Within DFT (PBEsol), PdFe<sub>2</sub>Te<sub>4</sub> (C2/m, No. 12) (moments alternating up-down-up-down) is found to have a mean nearest-neighbour (NN) spacing of 2.576 Å. C<sub>2</sub>H<sub>6</sub>Cd (P2<sub>1</sub>/c, No. 14) (applied [010]–[100] shear of +2.25%) was studied in HSE06+D3, where its mean nearest-neighbour (NN) spacing equals 1.207 Å, its shortest bond length from Cd to its first coordination sphere equals 2.130 Å and its maximum distance from Cd to its first-shell neighbors equals 2.136 Å. SrZrTi<sub>2</sub>O<sub>7</sub> (C2, No. 5) (lattice parameters set to CaZrTi<sub>2</sub>O<sub>7</sub> values) was studied in hybrid DFT (HSE06), where its mean nearest-neighbour (NN) spacing equals 1.872 Å and its average distance from the Sr site to its 6 nearest neighbors equals 2.409 Å. Within DFT (PBEsol), ScWCr (Imma, No. 74) (remark: doubtful) is found to have a mean nearest-neighbour (NN) spacing of 2.702 Å and a lattice constant c of 7.221 Å. hafnium(IV) oxide (HfO<sub>2</sub>) (Pbcn, No. 60) (+1.5% strain along [001], no Poisson relaxation) was studied in hybrid DFT (HSE06), where its mean nearest-neighbour (NN) spacing equals 2.043 Å, its shortest bond length from Hf to its first coordination sphere equals 2.043 Å and its maximum distance from Hf to its first-shell neighbors equals 2.148 Å. Hf<sub>2</sub>Ni<sub>3</sub>Cu<sub>3</sub> (R32, No. 155) (lattice parameters set to Ti<sub>2</sub>Ni<sub>3</sub>Cu<sub>3</sub> values) was studied in DFT (r2SCAN), where its mean nearest-neighbour (NN) spacing equals 2.382 Å and its average distance from the Hf site to its 12 nearest neighbors equals 2.601 Å. Within DFT (r2SCAN), Pt<sub>2</sub>PdFe<sub>3</sub> (P3m1, No. 156) (remark: doubtful: two programs disagree under PBEsol) is found to have a mean nearest-neighbour (NN) spacing of 2.585 Å and a lattice constant c of 12.86 Å. Hf<sub>3</sub>Ru<sub>4</sub>Ge<sub>4</sub> (Immm, No. 71) (lattice parameters set to Hf<sub>3</sub>Ni<sub>4</sub>Ge<sub>4</sub> values) was studied in DFT (r2SCAN), where its mean nearest-neighbour (NN) spacing equals 2.462 Å and its average distance from the Ru site to its 10 nearest neighbors equals 2.628 Å.